Relaxed structures from a DFT study of these cases:
- bis(ethylcyclopentadienyl)ruthenium adsorbed on a full inhibitor layer of isopropanol (bound by iPrOH → C3H7O* + ½ H2; 3.4 per nm²) on bare Cu(111)
- the reaction Ru(EtCp)2 → C14H17Ru* + H* (by C-H scission; Ru(EtCp)2 = bis(ethylcyclopentadienyl)ruthenium) at a full inhibitor layer of isopropanol (bound by iPrOH → C3H7O* + ½ H2; 3.4 per nm²) on bare Cu(111)
- the reaction [C3H7O]* + Ru(EtCp)2 → EtCp* + [C3H7O]Ru(EtCp) (Ru(EtCp)2 = bis(ethylcyclopentadienyl)ruthenium) at a full inhibitor layer of isopropanol (bound by iPrOH → C3H7O* + ½ H2; 3.4 per nm²) on bare Cu(111)
- bis(ethylcyclopentadienyl)ruthenium adsorbed on a full inhibitor layer of isopropanol (bound by iPrOH → C3H7O* + ½ H2; 3.4 per nm²), less one molecule per cell, on bare Cu(111)
- the reaction Ru(EtCp)2 → C14H17Ru* + H* (by C-H scission; Ru(EtCp)2 = bis(ethylcyclopentadienyl)ruthenium) at a full inhibitor layer of isopropanol (bound by iPrOH → C3H7O* + ½ H2; 3.4 per nm²), less one molecule per cell, on bare Cu(111)
- the reaction [C3H7O]* + Ru(EtCp)2 → EtCp* + [C3H7O]Ru(EtCp) (Ru(EtCp)2 = bis(ethylcyclopentadienyl)ruthenium) at a full inhibitor layer of isopropanol (bound by iPrOH → C3H7O* + ½ H2; 3.4 per nm²), less one molecule per cell, on bare Cu(111)

They can include metastable forms and reference structures, such as a clean host or a free molecule. Learned potentials proposed many of the starting structures, and made any amorphous part.

A slab (C29Cu108H53O5Ru), relaxed in r2SCAN+rVV10 with the first 54 atoms held:
196
Lattice="13.0813 0 0 -6.5407 11.3288 0 0 0 30" pbc="T T F"
Cu 2.907 0 6
Cu 7.267 0 6
Cu 11.628 0 6
Cu 0.727 1.259 6
Cu 5.087 1.259 6
Cu 9.448 1.259 6
Cu -1.454 2.518 6
Cu 2.907 2.518 6
Cu 7.267 2.518 6
Cu 0.727 3.776 6
Cu 5.087 3.776 6
Cu 9.448 3.776 6
Cu -1.454 5.035 6
Cu 2.907 5.035 6
Cu 7.267 5.035 6
Cu -3.634 6.294 6
Cu 0.727 6.294 6
Cu 5.087 6.294 6
Cu -1.454 7.553 6
Cu 2.907 7.553 6
Cu 7.267 7.553 6
Cu -3.634 8.811 6
Cu 0.727 8.811 6
Cu 5.087 8.811 6
Cu -5.814 10.07 6
Cu -1.453 10.07 6
Cu 2.907 10.07 6
Cu 1.454 0 8.056
Cu 5.814 0 8.056
Cu 10.174 0 8.056
Cu -0.727 1.259 8.056
Cu 3.634 1.259 8.056
Cu 7.994 1.259 8.056
Cu 1.454 2.518 8.056
Cu 5.814 2.518 8.056
Cu 10.174 2.518 8.056
Cu -0.727 3.776 8.056
Cu 3.634 3.776 8.056
Cu 7.994 3.776 8.056
Cu -2.907 5.035 8.056
Cu 1.454 5.035 8.056
Cu 5.814 5.035 8.056
Cu -0.727 6.294 8.056
Cu 3.634 6.294 8.056
Cu 7.994 6.294 8.056
Cu -2.907 7.553 8.056
Cu 1.454 7.553 8.056
Cu 5.814 7.553 8.056
Cu -5.087 8.811 8.056
Cu -0.727 8.811 8.056
Cu 3.634 8.811 8.056
Cu -2.907 10.07 8.056
Cu 1.454 10.07 8.056
Cu 5.814 10.07 8.056
Cu 4.378 0.007 10.129
Cu 8.704 0.01 10.138
Cu 2.174 1.247 10.061
Cu 6.523 1.236 10.119
Cu 10.888 1.227 10.134
Cu -0.028 2.52 10.12
Cu 4.366 2.518 10.122
Cu 8.715 2.509 10.113
Cu 2.179 3.781 10.111
Cu 10.877 3.755 10.087
Cu 0.002 5.018 10.076
Cu 4.348 4.986 10.128
Cu 8.709 5.015 10.139
Cu -2.207 6.288 10.087
Cu 2.188 6.263 10.094
Cu 6.535 6.275 10.092
Cu 0.015 7.535 10.088
Cu 4.378 7.549 10.103
Cu 8.715 7.538 10.081
Cu -2.173 8.826 10.075
Cu 2.174 8.799 10.07
Cu 6.537 8.79 10.127
Cu -4.385 10.063 10.091
Cu -0.009 10.066 10.088
Cu 4.366 10.059 10.097
Cu 6.522 11.31 10.086
Cu 6.507 3.779 10.151
Cu -1.463 5.049 12.045
Cu 2.906 0.001 12.102
Cu 0.735 1.245 12.077
Cu 2.866 2.468 12.071
Cu 7.24 2.492 12.095
Cu 0.694 6.333 12.114
Cu 5.057 6.258 12.107
Cu -1.465 7.551 12.062
Cu 2.909 7.569 12.077
Cu 7.258 7.553 12.102
Cu -3.612 8.823 12.076
Cu 0.761 8.773 12.086
Cu 2.917 10.048 12.081
Cu -5.719 10.062 12.143
Cu 7.268 0.024 12.194
Cu 9.421 1.188 12.229
Cu 5.051 1.304 12.224
Cu -1.437 2.5 12.153
Cu 0.686 3.698 12.157
Cu 9.425 3.794 12.157
Cu 7.207 4.946 12.171
Cu 2.942 5.022 12.212
Cu -3.555 6.314 12.171
Cu 5.054 8.742 12.206
Cu -1.52 10.08 12.18
Cu 5.086 11.325 12.165
Cu 5.023 3.716 12.613
H 4.343 5.199 13.174
O 1.323 5.039 13.482
O 7.991 6.257 13.475
O 0.003 9.962 13.488
O 5.948 10.073 13.536
O 10.166 2.582 13.587
C 5.127 2.496 14.201
H -1.395 4.596 14.386
H 0.092 7.519 14.505
H 6.073 7.603 14.545
H 7.314 2.734 14.61
H 0.171 1.005 14.674
H 3.125 1.593 14.69
H 2.19 9.06 14.684
H -4.993 11.225 14.734
H 2.378 6.95 14.842
H -1.496 8.231 14.799
H -4.426 8.433 14.823
C 4.181 1.665 14.917
C 6.381 2.253 14.875
C 10.61 2.808 14.931
H 10.03 4.868 14.939
C 1.204 5.156 14.902
C 7.844 6.437 14.884
C 0.129 9.626 14.868
C 6.169 10.267 14.937
H 0.445 3.159 14.965
H 5.766 5.914 14.97
H 11.525 2.215 15.071
C -2.15 4.276 15.113
H 0.25 5.653 15.107
C -0.449 8.252 15.109
H 1.934 10.761 15.065
C 0.564 0.108 15.164
C 6.402 6.775 15.183
H -3.235 7.171 15.155
H 4.283 11.251 15.159
H 3.284 5.492 15.271
H 6.659 9.366 15.323
C 1.578 9.75 15.273
H 8.083 5.476 15.365
C 2.338 6.018 15.41
C -4.257 7.491 15.359
H -0.457 10.357 15.412
H 2.146 3.3 15.464
C 1.163 3.772 15.512
H 4.24 9.517 15.497
C 4.831 10.426 15.62
H 9.194 1.364 15.688
C 4.839 0.878 15.92
C 6.222 1.259 15.888
C 9.584 2.347 15.951
H 8.748 3.046 16.018
H -1.774 4.485 16.118
H -2.575 10.278 16.057
H 0.683 0.315 16.232
H 6.279 7.069 16.228
H -0.382 7.962 16.162
H 1.726 9.531 16.335
H -4.361 7.672 16.433
H 7.004 0.857 16.517
Ru 5.064 2.936 16.509
H 2.212 6.263 16.468
H 0.847 3.812 16.559
H 4.946 10.63 16.688
C -2.324 11.109 16.732
H 4.713 5.882 16.826
H 10.049 2.281 16.938
H 3.26 0.128 17.131
C 4.808 4.965 17.375
H -0.57 10.057 17.478
H 2.684 4.338 17.609
H 1.943 1.806 17.73
H 7.018 4.759 17.696
C 3.726 4.149 17.799
C 6.019 4.375 17.842
C -1.441 10.589 17.862
H 5.47 0.078 18.481
H -1.993 9.897 18.501
C 4.239 3.055 18.554
C 5.667 3.191 18.566
C 1.972 1.963 18.811
H 1.419 2.879 19.024
H 6.358 2.52 19.056
H 1.447 1.139 19.295
H 3.884 1.075 19.264
C 3.412 2.057 19.303
H 3.413 2.343 20.363

A slab (C29Cu108H53O5Ru), relaxed in r2SCAN+rVV10 with the first 54 atoms held:
196
Lattice="13.0813 0 0 -6.5407 11.3288 0 0 0 30" pbc="T T F"
Cu 2.907 0 6
Cu 7.267 0 6
Cu 11.628 0 6
Cu 0.727 1.259 6
Cu 5.087 1.259 6
Cu 9.448 1.259 6
Cu -1.454 2.518 6
Cu 2.907 2.518 6
Cu 7.267 2.518 6
Cu 0.727 3.776 6
Cu 5.087 3.776 6
Cu 9.448 3.776 6
Cu -1.454 5.035 6
Cu 2.907 5.035 6
Cu 7.267 5.035 6
Cu -3.634 6.294 6
Cu 0.727 6.294 6
Cu 5.087 6.294 6
Cu -1.454 7.553 6
Cu 2.907 7.553 6
Cu 7.267 7.553 6
Cu -3.634 8.811 6
Cu 0.727 8.811 6
Cu 5.087 8.811 6
Cu -5.814 10.07 6
Cu -1.453 10.07 6
Cu 2.907 10.07 6
Cu 1.454 0 8.056
Cu 5.814 0 8.056
Cu 10.174 0 8.056
Cu -0.727 1.259 8.056
Cu 3.634 1.259 8.056
Cu 7.994 1.259 8.056
Cu 1.454 2.518 8.056
Cu 5.814 2.518 8.056
Cu 10.174 2.518 8.056
Cu -0.727 3.776 8.056
Cu 3.634 3.776 8.056
Cu 7.994 3.776 8.056
Cu -2.907 5.035 8.056
Cu 1.454 5.035 8.056
Cu 5.814 5.035 8.056
Cu -0.727 6.294 8.056
Cu 3.634 6.294 8.056
Cu 7.994 6.294 8.056
Cu -2.907 7.553 8.056
Cu 1.454 7.553 8.056
Cu 5.814 7.553 8.056
Cu -5.087 8.811 8.056
Cu -0.727 8.811 8.056
Cu 3.634 8.811 8.056
Cu -2.907 10.07 8.056
Cu 1.454 10.07 8.056
Cu 5.814 10.07 8.056
Cu 4.377 0 10.12
Cu 8.705 0.013 10.127
Cu 2.174 1.246 10.063
Cu 6.527 1.241 10.117
Cu 10.888 1.227 10.133
Cu -0.03 2.521 10.124
Cu 4.365 2.511 10.102
Cu 8.713 2.513 10.116
Cu 2.174 3.775 10.1
Cu 6.512 3.78 10.142
Cu 10.877 3.756 10.085
Cu 0.003 5.018 10.074
Cu 8.708 5.018 10.138
Cu -2.207 6.289 10.086
Cu 2.193 6.269 10.101
Cu 6.527 6.282 10.101
Cu 0.017 7.534 10.09
Cu 8.712 7.539 10.078
Cu 4.373 7.551 10.071
Cu -2.172 8.824 10.077
Cu 2.179 8.792 10.082
Cu 6.527 8.789 10.144
Cu 4.369 10.048 10.111
Cu -4.387 10.061 10.087
Cu -0.006 10.064 10.087
Cu 6.522 11.31 10.084
Cu 4.352 4.993 10.18
Cu -1.461 5.05 12.044
Cu 2.908 0.002 12.1
Cu 0.738 1.249 12.074
Cu 2.874 2.477 12.065
Cu 7.243 2.496 12.104
Cu 0.694 6.329 12.118
Cu 5.049 6.285 12.134
Cu -1.46 7.552 12.067
Cu 2.921 7.56 12.114
Cu 7.285 7.563 12.114
Cu -3.604 8.83 12.076
Cu 0.762 8.765 12.094
Cu -5.716 10.065 12.144
Cu 2.901 10.071 12.073
Cu 7.265 0.035 12.182
Cu 11.626 0 12.164
Cu 9.421 1.197 12.226
Cu 5.047 1.286 12.187
Cu -1.444 2.502 12.152
Cu 0.677 3.699 12.16
Cu 9.418 3.807 12.157
Cu 2.922 5.005 12.197
Cu 7.186 4.969 12.163
Cu -3.548 6.316 12.166
Cu -1.515 10.078 12.182
Cu 5.054 8.755 12.252
Cu 5.023 3.75 12.42
H 4.281 7.479 13.128
O 1.355 5.028 13.485
O 8.011 6.253 13.477
O 0.022 9.984 13.48
O 10.157 2.59 13.585
O 5.981 10.139 13.553
C 5.12 2.767 14.138
H -1.41 4.602 14.394
H 3.12 1.851 14.612
H 7.314 2.982 14.551
H 0.028 7.61 14.591
H 6.204 7.712 14.615
H 1.548 0.064 14.723
H 0.115 1.095 14.652
H 2.2 9.095 14.723
C 4.179 1.91 14.83
C 6.379 2.493 14.798
H 2.318 7.016 14.824
H -4.315 8.407 14.833
C 10.599 2.811 14.93
H 10.012 4.865 14.937
C 1.187 5.2 14.896
C 7.899 6.436 14.888
H -1.521 8.387 14.927
C 0.151 9.725 14.875
C 6.222 10.339 14.948
H 0.425 3.207 15.023
H 0.226 5.705 15.046
H 5.795 6.027 14.968
H 1.984 10.823 14.985
H 11.513 2.22 15.069
C -2.167 4.279 15.116
H -3.149 7.105 15.097
C 0.557 0.229 15.156
H 3.259 5.578 15.245
C 6.482 6.841 15.213
C -0.462 8.381 15.192
H 4.302 11.24 15.239
C -4.153 7.451 15.346
H 6.77 9.465 15.319
C 1.606 9.837 15.265
H 8.105 5.465 15.364
C 2.304 6.086 15.395
H -0.412 10.503 15.38
H 4.335 9.495 15.518
H 2.107 3.372 15.573
C 1.124 3.844 15.566
H 9.187 1.36 15.676
C 4.891 10.423 15.661
C 4.837 1.088 15.802
C 6.221 1.46 15.774
C 9.573 2.342 15.947
H -2.587 10.489 15.925
H 8.735 3.037 16.02
H -1.799 4.49 16.124
H 0.671 0.463 16.219
H 6.383 7.096 16.27
H -0.36 8.123 16.25
H 1.754 9.689 16.339
H 7.003 1.036 16.387
H -4.212 7.614 16.426
Ru 5.074 3.129 16.454
H 2.184 6.332 16.453
H 0.772 3.934 16.598
C -2.345 11.322 16.601
H 5.02 10.595 16.732
H 4.673 6.056 16.824
H 10.039 2.269 16.933
H 3.233 0.354 16.977
C 4.79 5.133 17.36
H -0.629 10.243 17.402
H 2.679 4.451 17.612
H 7.007 4.964 17.66
C 3.73 4.286 17.779
C 6.017 4.558 17.808
C -1.493 10.805 17.757
H 5.426 0.302 18.36
H -2.072 10.143 18.403
C 4.272 3.188 18.505
C 5.696 3.356 18.515
H 2.561 1.946 18.669
H 6.406 2.69 18.985
C 3.446 2.199 19.261
H 3.997 1.271 19.417
H 2.433 3.682 20.485
C 3.011 2.766 20.615
H 2.397 2.048 21.161
H 3.88 3.008 21.23

A molecule (C10H16ORu), relaxed in r2SCAN+rVV10:
28
C10H16ORu
C 0.449 0.456 -3.546
C -0.861 0.35 -2.785
C -1.174 1.609 -1.996
O -0.795 -0.755 -1.904
H 0.652 -0.469 -4.086
H 0.421 1.281 -4.261
H 1.265 0.628 -2.84
H -1.678 0.149 -3.491
H -2.1 1.485 -1.434
H -0.365 1.801 -1.287
H -1.275 2.471 -2.657
Ru -0.055 -1.363 -0.319
C 1.387 -0.389 0.822
C 0.159 -0.484 1.571
C -0.638 0.65 2.122
C -0.185 1.028 3.535
C -0.107 -1.882 1.767
C 0.921 -2.636 1.142
C 1.842 -1.722 0.545
H 1.876 0.528 0.527
H -0.544 1.513 1.457
H -1.696 0.374 2.131
H 0.864 1.328 3.539
H -0.291 0.182 4.215
H -0.777 1.856 3.926
H -0.978 -2.287 2.261
H 0.964 -3.712 1.07
H 2.719 -1.991 -0.024

A slab (C26Cu108H46O4Ru), relaxed in r2SCAN+rVV10 with the first 54 atoms held:
185
Lattice="13.0813 0 0 -6.5407 11.3288 0 0 0 27.5" pbc="T T F"
Cu 2.907 0 6
Cu 7.267 0 6
Cu 11.628 0 6
Cu 0.727 1.259 6
Cu 5.087 1.259 6
Cu 9.448 1.259 6
Cu -1.454 2.518 6
Cu 2.907 2.518 6
Cu 7.267 2.518 6
Cu 0.727 3.776 6
Cu 5.087 3.776 6
Cu 9.448 3.776 6
Cu -1.454 5.035 6
Cu 2.907 5.035 6
Cu 7.267 5.035 6
Cu -3.634 6.294 6
Cu 0.727 6.294 6
Cu 5.087 6.294 6
Cu -1.454 7.553 6
Cu 2.907 7.553 6
Cu 7.267 7.553 6
Cu -3.634 8.811 6
Cu 0.727 8.811 6
Cu 5.087 8.811 6
Cu -5.814 10.07 6
Cu -1.453 10.07 6
Cu 2.907 10.07 6
Cu 1.454 0 8.055
Cu 5.814 0 8.055
Cu 10.174 0 8.055
Cu -0.727 1.259 8.055
Cu 3.634 1.259 8.055
Cu 7.994 1.259 8.055
Cu 1.454 2.518 8.055
Cu 5.814 2.518 8.055
Cu 10.174 2.518 8.055
Cu -0.727 3.776 8.055
Cu 3.634 3.776 8.055
Cu 7.994 3.776 8.055
Cu -2.907 5.035 8.055
Cu 1.454 5.035 8.055
Cu 5.814 5.035 8.055
Cu -0.727 6.294 8.055
Cu 3.634 6.294 8.055
Cu 7.994 6.294 8.055
Cu -2.907 7.553 8.055
Cu 1.454 7.553 8.055
Cu 5.814 7.553 8.055
Cu -5.087 8.811 8.055
Cu -0.727 8.811 8.055
Cu 3.634 8.811 8.055
Cu -2.907 10.07 8.055
Cu 1.454 10.07 8.055
Cu 5.814 10.07 8.055
Cu 2.169 1.246 10.078
Cu 6.526 1.237 10.108
Cu 10.908 1.227 10.103
Cu 0.001 2.526 10.117
Cu 4.361 2.484 10.108
Cu 8.713 2.508 10.075
Cu 2.165 3.772 10.107
Cu 6.542 3.783 10.106
Cu 10.892 3.764 10.075
Cu 0.005 5.024 10.111
Cu 4.333 5.017 10.094
Cu 8.708 5.032 10.119
Cu -2.206 6.283 10.104
Cu 2.167 6.269 10.102
Cu 6.544 6.28 10.093
Cu 0.005 7.524 10.106
Cu 8.713 7.532 10.092
Cu 4.364 7.557 10.105
Cu -2.173 8.816 10.101
Cu 2.174 8.8 10.076
Cu 6.538 8.798 10.137
Cu -4.388 10.057 10.111
Cu -0.014 10.069 10.105
Cu 4.365 10.062 10.102
Cu -2.175 11.315 10.107
Cu 2.152 11.319 10.111
Cu 6.523 11.309 10.105
Cu 2.877 0 12.105
Cu 0.727 1.262 12.11
Cu 9.441 1.256 12.11
Cu 2.899 2.479 12.104
Cu 7.277 2.511 12.095
Cu 11.605 2.507 12.122
Cu 9.458 3.728 12.111
Cu 5.076 3.753 12.117
Cu -1.481 5.007 12.092
Cu 5.059 6.264 12.086
Cu -1.456 7.533 12.115
Cu 2.893 7.557 12.097
Cu 7.249 7.564 12.125
Cu -3.626 8.809 12.094
Cu 0.734 8.783 12.1
Cu 2.874 10.052 12.098
Cu 11.579 0.047 12.183
Cu 5.049 1.307 12.194
Cu 0.677 3.704 12.209
Cu 7.218 4.946 12.195
Cu 2.968 5.012 12.163
Cu -3.563 6.28 12.187
Cu 0.682 6.336 12.193
Cu 5.028 8.732 12.177
Cu -1.493 9.988 12.176
Cu -5.754 10.078 12.205
Cu 0.787 11.321 12.196
O 1.482 5.03 13.497
O 7.98 6.282 13.487
O 5.769 10.034 13.505
O -0.759 11.291 13.492
H 9.036 1.248 14.583
H -2.373 5.256 14.614
H -0.896 3.029 14.798
H 7.508 3.439 14.816
H 5.912 7.217 14.836
H -4.857 8.553 14.786
C 1.63 5.081 14.925
H 3.434 6.254 14.875
C 7.913 6.424 14.912
H 1.941 7.215 14.918
H 4.007 8.663 14.918
C 5.641 10.073 14.933
H 3.508 10.36 14.919
C -0.83 11.232 14.926
H 3.725 0.745 14.962
H 3.289 3.71 14.985
H -3.377 7.622 15.031
H -0.509 9.105 15.032
H 0.981 10.069 15.05
H -2.772 10.301 14.967
H 0.441 0.427 15.086
H 11.795 0.853 15.076
H 1.698 2.931 15.077
H 5.986 5.465 15.058
H 6.185 0.818 15.302
H 0.621 5.161 15.344
H 8.422 5.556 15.348
C 2.427 6.313 15.303
C 6.457 6.412 15.339
C -4.433 7.69 15.311
H 6.357 9.35 15.34
C 4.238 9.651 15.323
C 12.53 0.128 15.437
C 2.28 3.798 15.403
C -0.051 10.025 15.411
C -2.284 11.202 15.354
C 8.723 1.699 15.517
C -2.067 4.78 15.539
C 7.914 2.869 15.642
C -1.285 3.591 15.637
H 2.514 6.401 16.39
H 6.36 6.545 16.42
H -4.501 7.869 16.388
H 4.129 9.615 16.411
H -2.366 11.205 16.444
H 12.521 0.15 16.531
H 2.347 3.781 16.494
H -0.034 9.988 16.503
Ru 9.861 3.236 16.56
C 9.034 1.237 16.83
C -2.361 5.224 16.863
C 7.734 3.129 17.037
C -1.097 3.304 17.025
H 9.635 0.372 17.064
H -2.937 6.099 17.121
H -0.539 2.472 17.43
H 7.163 3.942 17.461
C 8.425 2.116 17.783
C -1.761 4.315 17.794
C 8.43 1.95 19.271
C -1.752 4.451 19.285
H 10.5 1.325 19.4
H 2.809 11.319 19.435
H 9.262 5.074 19.452
H -2.669 6.408 19.502
H 7.453 1.564 19.586
H -0.77 4.83 19.598
H 8.532 2.931 19.743
H -1.849 3.46 19.737
C 9.522 1.013 19.773
C -2.837 5.377 19.82
H 9.558 1 20.863
H -2.858 5.367 20.911

A slab (C26Cu108H46O4Ru), relaxed in r2SCAN+rVV10 with the first 54 atoms held:
185
Lattice="13.0813 0 0 -6.5407 11.3288 0 0 0 27.5" pbc="T T F"
Cu 2.907 0 6
Cu 7.267 0 6
Cu 11.628 0 6
Cu 0.727 1.259 6
Cu 5.087 1.259 6
Cu 9.448 1.259 6
Cu -1.454 2.518 6
Cu 2.907 2.518 6
Cu 7.267 2.518 6
Cu 0.727 3.776 6
Cu 5.087 3.776 6
Cu 9.448 3.776 6
Cu -1.454 5.035 6
Cu 2.907 5.035 6
Cu 7.267 5.035 6
Cu -3.634 6.294 6
Cu 0.727 6.294 6
Cu 5.087 6.294 6
Cu -1.454 7.553 6
Cu 2.907 7.553 6
Cu 7.267 7.553 6
Cu -3.634 8.811 6
Cu 0.727 8.811 6
Cu 5.087 8.811 6
Cu -5.814 10.07 6
Cu -1.453 10.07 6
Cu 2.907 10.07 6
Cu 1.454 0 8.055
Cu 5.814 0 8.055
Cu 10.174 0 8.055
Cu -0.727 1.259 8.055
Cu 3.634 1.259 8.055
Cu 7.994 1.259 8.055
Cu 1.454 2.518 8.055
Cu 5.814 2.518 8.055
Cu 10.174 2.518 8.055
Cu -0.727 3.776 8.055
Cu 3.634 3.776 8.055
Cu 7.994 3.776 8.055
Cu -2.907 5.035 8.055
Cu 1.454 5.035 8.055
Cu 5.814 5.035 8.055
Cu -0.727 6.294 8.055
Cu 3.634 6.294 8.055
Cu 7.994 6.294 8.055
Cu -2.907 7.553 8.055
Cu 1.454 7.553 8.055
Cu 5.814 7.553 8.055
Cu -5.087 8.811 8.055
Cu -0.727 8.811 8.055
Cu 3.634 8.811 8.055
Cu -2.907 10.07 8.055
Cu 1.454 10.07 8.055
Cu 5.814 10.07 8.055
Cu 2.169 1.247 10.074
Cu 6.527 1.237 10.109
Cu 10.904 1.227 10.104
Cu 0 2.527 10.114
Cu 4.362 2.484 10.106
Cu 8.714 2.506 10.075
Cu 2.166 3.773 10.105
Cu 6.544 3.781 10.105
Cu 10.892 3.764 10.072
Cu 0.006 5.024 10.107
Cu 4.333 5.016 10.093
Cu 8.709 5.03 10.116
Cu -2.205 6.282 10.1
Cu 2.169 6.269 10.1
Cu 6.544 6.279 10.09
Cu 0.007 7.524 10.102
Cu 8.713 7.532 10.088
Cu 4.365 7.557 10.101
Cu -2.172 8.817 10.095
Cu 2.176 8.802 10.073
Cu 6.538 8.797 10.131
Cu -4.388 10.058 10.106
Cu -0.012 10.07 10.102
Cu 4.365 10.063 10.1
Cu -2.175 11.317 10.102
Cu 2.152 11.321 10.114
Cu 6.522 11.31 10.102
Cu 2.879 0.001 12.1
Cu 0.728 1.264 12.103
Cu 9.439 1.256 12.127
Cu 2.901 2.481 12.099
Cu 7.281 2.509 12.098
Cu 11.605 2.508 12.119
Cu 9.459 3.727 12.11
Cu 5.079 3.754 12.114
Cu -1.479 5.007 12.089
Cu 5.06 6.264 12.082
Cu -1.454 7.535 12.105
Cu 2.895 7.559 12.093
Cu 7.249 7.565 12.118
Cu -3.624 8.81 12.087
Cu 0.736 8.785 12.094
Cu 2.874 10.055 12.1
Cu 11.577 0.052 12.185
Cu 5.052 1.308 12.193
Cu 0.678 3.706 12.206
Cu 7.221 4.946 12.193
Cu 2.971 5.013 12.166
Cu -3.558 6.279 12.18
Cu 0.682 6.338 12.188
Cu 5.029 8.735 12.17
Cu -1.495 9.992 12.163
Cu -5.751 10.08 12.193
Cu 0.788 11.319 12.208
O 1.479 5.036 13.49
O 7.989 6.288 13.474
O 5.782 10.039 13.49
O -0.769 11.283 13.491
H -2.4 5.323 14.657
H -1.05 3.014 14.766
H 7.659 3.24 14.774
H 5.938 7.233 14.806
H -4.809 8.554 14.781
C 1.602 5.092 14.922
H 3.422 6.242 14.908
C 7.93 6.428 14.9
H 1.941 7.221 14.898
H 4.094 8.607 14.895
H -1.045 9.034 14.917
C 5.695 10.049 14.92
H -2.972 10.719 14.915
C -0.867 11.18 14.921
H 0.455 0.434 15.03
H 3.934 1.124 14.998
H 3.25 3.711 15.011
H -3.343 7.599 15.012
H 0.624 9.623 14.997
H 3.555 10.288 14.997
H 11.804 0.818 15.148
H 1.651 2.942 15.078
H 5.999 5.485 15.059
H 9.088 1.009 15.183
C 4.246 0.136 15.346
H 6.339 0.616 15.34
H 0.588 5.181 15.324
H 8.431 5.553 15.332
C 2.405 6.318 15.308
C 6.475 6.433 15.326
C -4.395 7.681 15.299
H 6.439 9.336 15.292
C 4.317 9.58 15.34
C -0.396 9.804 15.35
C 12.577 0.101 15.439
C 2.235 3.805 15.413
C -1.342 3.607 15.623
C -2.057 4.841 15.565
C 7.973 2.863 15.741
C 8.734 1.673 15.961
H 4.155 0.104 16.435
H 2.462 6.419 16.395
H 6.373 6.589 16.403
H -4.453 7.854 16.377
H 4.248 9.487 16.427
H -0.414 9.708 16.438
H 12.649 0.094 16.531
H 2.285 3.789 16.504
Ru 9.867 3.377 16.7
C -2.218 5.317 16.901
C -1.056 3.329 16.995
C 7.701 3.452 17.013
H 7.138 4.356 17.187
H -2.711 6.231 17.198
H 1.869 10.117 17.182
C 8.937 1.519 17.373
H -0.519 2.467 17.361
H 10.51 0.1 17.527
C -1.599 4.386 17.796
C 8.29 2.623 18.015
C 9.6 0.372 18.066
C 2.14 10.483 18.173
H 2.626 9.668 18.714
H 1.217 10.738 18.699
H 9.911 0.691 19.064
H 8.251 2.79 19.082
C -1.467 4.562 19.276
H -0.563 5.152 19.477
H -2.308 5.165 19.63
H -0.533 2.661 19.764
H 10.788 2.66 19.877
C -1.398 3.258 20.059
H -1.319 3.448 21.13
